Computed values

When BiZn2Ta3O12 (P-421m) (compare: mixture) is calculated with RPBE, the RPBE band gap is 1.03 eV.

When La5Ag2Sb (I4/mcm) (compare: mixture) is calculated with RPBE, the RPBE band gap is 0.00 eV.

When BaSc₄Ru₂Sn (Cmcm) (compare: mixture) is calculated with RPBE, the RPBE band gap is 0.00 eV.